Task: estimate the DFT-HSE06 result for FeNbV in Imma, #74 (using the NbMnFe cell parameters).
Answer: density of states within about 0.2 eV of the Fermi energy 0.584 states/eV per atom

Task: estimate the PET-OMAD-S (machine-learned potential) result for AgAu$_{2}$In$_{2}$Sn in P$\bar{4}$m2, #115 (ε$_{biax}$ = -0.75% in the (001) plane).
Answer: lowest Γ-point phonon frequency excluding acoustic modes (imaginary reported as negative) 35.22 1/cm

Q: What does rSCAN give for Ca2MgO3 in P-3m1?
A: The effective mass of electrons is 0.69 m₀.

Q: What does GFN1-xTB (tight binding) give for C$_{2}$NV$_{3}$ in Immm, #71 (ε$_{biax}$ = +0.5% in the (001) plane)?
A: The strain energy E$_{s}$ is 0.853 meV atom⁻¹ and the mean in-plane stress (negative in compression) is 1.778 GPa.

Task: estimate the DFT-PBEsol result for Au$_{2}$B in P6$_{3}$/mmc, #194 (remark: without LO-TO splitting).
Answer: highest phonon wavenumber at q = 0 (without LO–TO splitting) 415 1/cm

Q: What does PET-OMat-S (machine-learned potential) give for InO$_{2}$V in R$\bar{3}$m, #166?
A: The cell volume per atom is 13.7 Å^3/atom.

Q: What does vdW-DF-C09 give for Al$_{4}$FeHf$_{3}$ in P4/mmm, #123?
A: The density of states within about 0.2 eV of the Fermi energy is 0.708 states/eV per atom.

Q: What does DFT-PBEsol give for CaZnMg2O4 in Pmm2?
A: The highest Γ-point phonon frequency of the simulation cell is 560.3 1/cm and the E$_{mix}$ (ref. CaMgO$_{2}$ and ZnMgO$_{2}$, both Pmmn) is 27.05 meV atom⁻¹.

Task: estimate the DFT-PBEsol result for AlInZr$_{8}$ in P4/m, #83 (remark: without LO-TO splitting).
Answer: highest phonon wavenumber at q = 0 (without LO–TO splitting) 276 1/cm

Q: What does PET-OMat-S (machine-learned potential) give for NiAs-type IrSn?
A: The lowest Γ-point phonon frequency excluding acoustic modes (imaginary reported as negative) is 97.57 1/cm.

Q: What does PET-MAD-S 1.6 (machine-learned potential) give for AuCu2Al in Pmmm?
A: The lowest Γ-point phonon frequency excluding acoustic modes (imaginary reported as negative) is 127.8 1/cm.

Task: estimate the optB88-vdW result for F$_{6}$MoSr in R$\bar{3}$, #148.
Answer: magnetization M 0.25 Bohr magnetons per atom